DFT results

orthorhombic ordered Si0.5Ge0.5SSe (space group Imma) was studied in LDA, where its hole effective mass mh* harmonically averaged over directions equals 0.915 m₀, its GH equals 8.74 GPa, its E_Hill equals 23.11 GPa, its maximum zone-centre vibrational frequency of the computational cell equals 544.9 cm^-1, its ΔE_mix vs. Cmmm SiSSe and Cmmm GeSSe equals 0.648 meV per atom and its Voigt-Reuss-Hill Poisson ratio ν_VRH equals 0.322.